Y<sub>4</sub>Sc<sub>3</sub>S<sub>8</sub> [C2/m, monoclinic]
functional: r2SCAN
volume: 21.0 Å³ per atom

CuMgHgInTe<sub>4</sub> [I-4, tetragonal]
functional: HSE06
volume: 32.5 Å³ per atom

NaTaW2MoO12 [C2/c]
functional: HSE06
volume: 16.2 Å³ per atom

ZnP<sub>3</sub>Cl<sub>2</sub> [P2, monoclinic]
functional: r2SCAN
volume: 26.1 Å³ per atom